Simulation summary

SrSnS2 (P2_1/c, No. 14) | r2SCAN+rVV10 (remark: without LO-TO splitting) | highest Γ-point phonon frequency 284 cm^-1
NiN2Se2 (C2/m) | r2SCAN+rVV10 (remark: without LO-TO splitting) | highest Γ-point phonon frequency 2395 cm^-1